When an ordered monolayer of the phosphonic acid C18H39O3P (R-PO(OH)2 → RPO3* + H2, R = octadecyl) on bare Cu(100) (4.51 molecules per nm², 2 per cell) is calculated with optB88-vdW on rev-vdW-DF2 geometries (remark: this kind of calculation missed its lab check; such changes were mostly too negative; noisy by about 0.05 eV), the work function change upon coating is 0.02 eV.